Computed values

bare (010) surface of NiSi (space group Pnma, b < a and b < c), surface Ni atom (bonded to 4 Si, and to S of the adsorbate; 0.2 Å above the adsorbate-free surface's top heavy atom) beside intact adsorbed MeSH, coverage 0.89 × 10¹⁴ cm⁻²; r2SCAN+rVV10 (remark: the thin slab distorts; the surface is metastable, as it has a lower form; at best metastable, as a reacted form is lower); smallest bonded Ni–Si distance: 2.26 Å; largest bonded Ni–Si distance: 2.36 Å; Ni(surface)-S(adsorbate) bond distance: 2.26 Å